PbAl2HfO6 (Imm2) (biaxially strained by -1% in the (010) plane) was studied in MACE-MPA-0 (machine-learned potential), where its V/N equals 10.9 Å³ per atom.
Within GGA-PBEsol, LuVHg (Fmm2) (biaxially strained by -1% in the (010) plane) is found to have a V/N of 19.9 Å³ per atom.